When melt-quenched amorphous SiCaOx (Si:Ca = 51:49) is calculated with r2SCAN with HSE06's shift (remark: a learned potential made the glass), the calculated Tauc gap is 6.295 eV and the refractive index at 633 nm is 1.644.